PBEsol gives Al-doped ferroelectric orthorhombic HfO2 (Pca2_1, 12.5% of cation sites) with charge-compensating vacancies on 3.12% of the O sites and the dopants successively filling adjacent cation planes perpendicular to the a axis (cell and ions relaxed to zero stress, Hf28Al4O62 cell, single-domain state, 1 along the long axis, 3 along P measured from the fluorite phase) (remark: not checked against measurements) an elastic constant C11 of 272 GPa, an elastic constant C22 of 355 GPa, an elastic constant C33 of 350 GPa, an elastic constant C23 of 115 GPa, an elastic constant C13 of 76 GPa and an elastic constant C12 of 108 GPa.